low quartz (SiO2), (Mg(Si) + V(O)) complex, net spin 0 μB at charge 0 and 1 μB at charge -1, in a metastable form at charge 0 / HISS (remark: it has rearranged away from the named sites; this method missed its lab check) / (0/-) acceptor level above the valence band 4.93 eV / (0/-) acceptor level below the conduction band 4.05 eV
reaction of H2O2 with GeF(OH)2(GeH3) in water to give H2O and GeF(OH)2(OGeH3), undissociated molecules at 1 mol/L in pure water, no explicit solvent / PBE0-D3(BJ)/SMD//B3LYP-D4 (remark: checked against only a few measurements) / ΔG at 25 °C -338.2 kJ/mol
(111) surface of β-PbF2, ligand transfer F* + SiHCl(CH3)2 → Cl* + SiHF(CH3)2, which hands Cl to a top Pb atom (originally bonded to 7 F), 1.35 nm² cell / RPBE//r²SCAN+rVV10 (remark: not checked against measurements) / energy of the most stable bound configuration located relative to reactants at infinite separation 0.43 eV
the reaction Zr(CH2)(CH3)* → Zr(CH3)* + CH2* on Al-terminated D023-ZrAl3(110) / harmonic transition-state theory on r²SCAN+rVV10//rev-vdW-DF2 (remark: the same calculation in rev-vdW-DF2 missed its lab check on barriers; the saddle has no imaginary mode on a rigid slab) / base-10 logarithm of the forward reaction rate constant in s⁻¹ at 200 °C 1.6 / base-10 logarithm of the forward reaction rate constant in s⁻¹ at 300 °C 3.6 / base-10 logarithm of the forward reaction rate constant in s⁻¹ at 400 °C 5.0 / common logarithm of the rate constant of the back reaction in s⁻¹ per site, at 300 °C and unit coverages 3.9
4H-SiC, vanadium incorporated on the carbon sublattice, on the 2a site with 4 Si neighbours at a mean 1.89 Å / HSE (remark: this method missed its lab check) / maximum stable charge state, q_max 3 e
VN (space group #187), manganese hopping between interstitial positions / r²SCAN (remark: not checked against measurements; a lower path may be missing) / E_m along [001] 1.73 eV / upper-bound activation energy for migration in three dimensions 1.96 eV / solution energy at the highest saddle point, relative to bulk Mn 9.89 eV
gas-phase proton-transfer reaction Ta(CH3O)3(NH2)2 + NH3 → Ta(CH3O)2(NH2)3 + CH3OH / ωB97M-V//ωB97X-D3(BJ) (remark: this method missed its lab check on activation energies; the saddle lies below the separated products) / Δ‡H at 298 K (singlet PES, referenced to separated reactants) 34.4 kJ/mol
amorphous indium-gallium oxide (2:1 In:Ga), O atom (neighbours Ga at 1.89 Å (which has 4 O), Ga at 1.89 Å (4 O), In at 2.27 Å (5 O), In at 2.47 Å (6 O)), defect-free, quenched sample 1, 1 eV broadening, energy scale calibrated to ZnO's measured peak / LAK with a full core hole on r²SCAN geometries (remark: such values missed their lab check; a learned potential made the glass) / oxygen K-edge photoabsorption onset (defined by σ reaching 0.25 Mb) 532.75 eV / O K-edge XAS centroid (528–548 eV) 538.12 eV / O K-edge XAS peak position (1st of 4 peaks) 534.5 eV / photon energy of O K-edge absorption peak 2 of 4 536.7 eV / energy of the 3rd of 4 peaks in the O K-edge XAS spectrum 539.2 eV / O K-edge NEXAFS peak position (4th of 4) 544.5 eV
wurtzite AlN (space group P63mc), Ga on Al's site next to a vacancy of Al, charge -1, spin 1, about C1 symmetry, nucleus: Al with 4 N at 1.86 to 1.89 Å, 1.89 Å from the atom with the most spin / r²SCAN on HSE06 geometries (remark: the isotropic part lacks core polarization) / isotropic hyperfine parameter a for ²⁷Al -12.8 MHz / axial part b of the aluminum-27 hyperfine interaction (A∥ = A_iso + 2b) 0.55 MHz
amorphous multicomponent oxide with In, Ga and Zn cations in a mole ratio of 1:3:6, Zn atom (neighbours O at 1.91, 1.99, 2.00 and 2.07 Å; nearest metal Ga at 2.96 Å; 2.43 Å from the defect) at interstitial H (charge +1; as a hydroxyl; nearest metals Zn at 2.3 Å, Zn at 2.4 Å, Zn at 2.5 Å, Zn at 2.6 Å and In at 2.8 Å) / HSE06 ΔSCF on r²SCAN geometries (remark: not checked against measurements; a learned potential made the glass; includes a lasting rearrangement of the glass; without the cell's charged background, about 0.2 eV higher per unit of positive charge) / Zn 2p BE shift vs. mean Zn BE of the defect-free film -0.35 eV
Hf2=O• dangling bond near the a-HfO2/1L MoS2 interface, 1.2 Å into the amorphous HfO2 from interface 1, total charge 0, reaction: O-H → bare O + H on a nearby anion / HISS + transition-state theory with a kT/h prefactor (remark: one path at one site in one model; the products have a lower arrangement; not checked against measurements) / zero-point-corrected log10 of the reverse reaction rate in s⁻¹ at 125 °C 10.7 / zero-point-corrected log10 of the reverse reaction rate in s⁻¹ at 400 °C 11.8
amorphous indium-gallium oxide (3:1 In:Ga), Ga atom (with a share of the trapped electrons; neighbours O at 1.84, 1.85 and 2.01 Å; nearest metal In at 2.68 Å; 1.64 Å from the defect) at an O vacancy (charge 0; the missing O was bonded to 2 In and 1 Ga; nearest metals In at 1.6 Å, Ga at 1.6 Å, In at 2.3 Å, In at 3.2 Å and Ga at 3.5 Å) / LAK ΔSCF on r²SCAN geometries (remark: not checked against measurements; a learned potential made the glass) / Ga 2p BE shift vs. mean Ga BE of the defect-free film -0.36 eV
single Mo adatom at an Cu-substituted close-packed step of Mo(110), with every second edge atom replaced by Cu / RPBE (remark: the same calculation in r2SCAN+rVV10 missed its lab check on barriers; the adatom is metastable, as it's lower once it enters or rearranges the surface; the added element's arrangement is assumed) / E_a for step descent by exchange (initial state at the upper step edge) 0.453 eV / step-edge (Ehrlich–Schwoebel) barrier for interlayer exchange, descent saddle minus terrace saddle 0.340 eV
cod* -> cyclo[CH2CH2CHCHCH2CHCHCH]* + H* on iridium (100), cod: 1,5-cyclooctadiene / optB88-vdW//rev-vdW-DF2 (remark: the same calculation in rev-vdW-DF2 missed its lab check) / E_a from the adsorbed reactant 0.40 eV / E_TS relative to the gas-phase reactant -2.32 eV
bare Si(111)-(2×2) with adatoms and rest atoms, etch step CCl4(g) → CCl3 (on 1 Si) + Cl (on 1 Si) (CCl4 breaking its C-Cl bond), 1.54 nm² cell / HSE06-D3(BJ)//r²SCAN+rVV10 (remark: not checked against measurements) / ΔE_ads before reaction (negative if bound) -0.71 eV / energy of the product relative to the separated reactants -3.88 eV
single W adatom at a densely packed step edge of V(110) / transition-state theory on PBEsol (remark: the same calculation in r2SCAN+rVV10 missed its lab check on barriers; the adatom is metastable, as it's lower once it enters or rearranges the surface; the prefactor is assumed, and may be tenfold off) / exchange-mediated step-descent rate per path, 25 °C 1.4e+10 s⁻¹ / exchange-mediated step-descent rate per path, 100 °C 3.7e+10 s⁻¹
amorphous multicomponent oxide with In, Ga and Zn cations in a mole ratio of 2:1:2, O atom (bonded to 3 In; to 3 In and 1 Zn without the defect; 3.95 Å from the defect) at an O vacancy (charge +2; the missing O was bonded to 3 In; nearest metals In at 2.3 Å, In at 2.4 Å, In at 2.5 Å, Zn at 3.2 Å and In at 3.4 Å) / r²SCAN (remark: not checked against measurements; a learned potential made the glass; includes a lasting rearrangement of the glass; without the cell's charged background, about 0.2 eV higher per unit of positive charge; with the core hole its sign may differ) / O 1s binding energy shift without final-state effects, relative to the O average in the defect-free film -0.19 eV / initial-state O 1s core-level binding energy shift relative to the same atom in the defect-free structure 0.07 eV
Ge3N4 (space group #176), β-Si3N4-type structure, in shear on (01-10) along [0001], other stresses relaxed / r²SCAN / shortest Ge–N bond length at peak stress among bonds present in the unstrained crystal 1.82 angstrom / maximum Ge–N bond length at peak stress (bonds as defined in the unstrained crystal) 1.89 angstrom
reaction Al(iPr-amd)I* → Al(iPr-amd)* + I* on Al/Cu-terminated η2-CuAl(001) (axes b < c < a), iPr-amd: N,N'-diisopropylacetamidinate / RPBE//rev-vdW-DF2 / E_a from the adsorbed reactant 0.51 eV
the gas-phase dissociation Hf(NMe2)(OEt) → Hf(NMe2) + OEt / CCSD(T)//ωB97X-D3(BJ) (remark: not checked against measurements; a structure keeps a stray imaginary mode) / 0 K bond dissociation energy 5.29 eV
CCCHCCF2 on the Al/Cu-terminated (101) facet of the θ phase of CuAl2 / rev-vdW-DF2 / q_Bader(ads) -3.32 e / adsorption-induced work function shift Δφ for a surface area of 1.41 nm² per adsorbate 0.02 eV / maximum harmonic vibrational wavenumber of the adsorbate 3044 1/cm
clean (10-10) face of GaN, reaction Si2H6(g) → SiH3* + SiH3* (dissociative adsorption; SiH3 goes to the Ga atom and SiH3 to the N atom) at two bonded surface atoms (bare Ga and bare N), 1.32 nm² cell / ωB97M-V//r²SCAN+rVV10 (remark: not checked against measurements) / E(product) − E(separated reactants) -3.00 eV
HfC (space group Fm-3m), Ir on C's site, rich limits set by the pure elements or spontaneous vacancies, ignoring other compounds / r²SCAN (remark: not checked against measurements) / defect formation energy of dissolved Ir, Hf-rich chemical potentials, bulk Ir reference 4.06 eV / defect formation energy of dissolved Ir, C-rich chemical potentials, bulk Ir reference 5.50 eV
tetragonal P42/nmc Hf0.5Zr0.5O2 with Tb substituting 18.8% of the cation sites and charge-compensating vacancies on 4.69% of the O sites, stress-free, one quasi-random Hf13Zr13Tb6O61 cell / r²SCAN (remark: not checked against measurements; the tetragonal cell is distorted, and is tetragonal only on average; nearer to cubic than to tetragonal) / min(a_pc, b_pc, c_pc) 5.149 angstrom / pseudocubic lattice parameter b_pc, with a_pc ≤ b_pc ≤ c_pc 5.160 angstrom / longest pseudocubic lattice parameter 5.161 angstrom
reaction Co(tmeda)Cl2* → Co(tmeda)Cl* + Cl* on Si-terminated CoSi2(111) precovered with 5.4 CH3 per nm², 1.49 nm² cell, tmeda: tetramethylethylenediamine / rev-vdW-DF2 (remark: this method missed its lab check on clean surfaces' barriers; the surface itself rearranges; the barrier may be too low, as DFT didn't follow the whole path; any barrier to entering the layer is left out) / E_TS relative to the gas-phase reactant -2.08 eV
wurtzite Al0.67Sc0.33N(0001) capacitor with short-circuited Pt(111) electrodes, 8 cation planes thick, ordered alloy with zigzag chains of the rarer cation, fcc Pt strained to fit the film, single domain, with 1/3 F added for each outermost cation at its top interface, at the top electrode / PBEsol with a finer k-mesh on r²SCAN+rVV10 geometries (remark: the same calculation in r2SCAN+rVV10 missed its lab check; an interface reacted; includes any change in the interface's bonding) / n-type Schottky barrier for P away from the electrode relative to P toward it 1.03 eV
TiF3 adsorbed on Si/Ti-terminated Ti5Si3(0001) / rev-vdW-DF2 (remark: the program warned about an electronic state) / ΔZPE of adsorption 0.03 eV / q_Bader(ads) -0.67 e / adsorption-induced work function shift Δφ for a surface area of 1.44 nm² per adsorbate 0.02 eV / maximum harmonic vibrational wavenumber of the adsorbate 441 1/cm
Ge(110), with one H on each top Ge atom, etch step (*Ge)(*GeH)2Ge• + FNO(g) → (*Ge)(*GeH)2GeF + NO(g) (the dangling bond taking F from FNO), 1.36 nm² cell / rev-vdW-DF2//r²SCAN+rVV10 (remark: not checked against measurements) / reaction energy from separated reactants to separated products -1.65 eV / reaction energy ΔE_r (free reactants to adsorbed products, desorption excluded) -1.78 eV / desorption energy of the gas-phase product 0.12 eV
hexafluoroacetylacetone (enol) adsorbed on bare monoclinic HfO2(001), coverage 0.95 per nm², intact / ωB97M-V//r²SCAN+rVV10 (remark: not checked against measurements; the surface is metastable, as it has a lower form; at best metastable, as a reacted form is lower in r2SCAN+rVV10; a bond of the surface opens) / energy of adsorption, negative when adsorption is favorable -3.69 eV
Ru(0001)-p(2×2)-O (θ = 1/4, hcp sites), C atom (in CH3ClSi; bonded to 3 H and Si) of reacted SiMeCl3 (split into CH3ClSi (on O and Ru) and 2 × Cl (on Ru)), coverage 0.99 per nm² / PBEsol ΔSCF on r²SCAN+rVV10 geometries (remark: not checked against measurements; other products may be lower) / core-level C 1s binding-energy shift (relative to C bonded to 3 H and Si in gaseous SiMeCl3, after adding the adsorbate-free surface's work function) -1.80 eV
gas-phase reaction MoCp2 + Si(OH)2(OSiH3)2 → MoH(OSi(OH)(OSiH3)2)Cp2, second reactant: a molecular model of a geminal silanol; surface modeled: silica / transition-state theory with Eckart tunneling on PBE0-D3(BJ)//ωB97X-D3(BJ) (remark: not checked against measurements; needs a change of spin, so may be far slower; another path, which needs no crossing of spins, may set the rate) / common logarithm of the limiting high-pressure second-order rate constant in cm³/(molecule·s) at 100 °C via the singlet pathway -20.2 / common logarithm of the limiting high-pressure second-order rate constant in cm³/(molecule·s) at 200 °C via the singlet pathway -19.7 / common logarithm of the limiting high-pressure second-order rate constant in cm³/(molecule·s) at 300 °C via the singlet pathway -19.3 / common logarithm of the limiting high-pressure second-order rate constant in cm³/(molecule·s) at 400 °C via the singlet pathway -19.0
amorphous gallium-zinc oxide (1:1 Ga:Zn), Ga atom (bonded to 4 O; 3.66 Å from the defect) at an O vacancy (charge +2; the missing O was bonded to 2 Ga and 1 Zn; nearest metals Ga at 2.0 Å, Ga at 2.4 Å, Zn at 2.7 Å, Ga at 3.5 Å and Ga at 3.7 Å) / HSE06 on r²SCAN geometries (remark: such values missed their lab check; a learned potential made the glass) / ⁷¹Ga QCC (C_Q) -21.3 MHz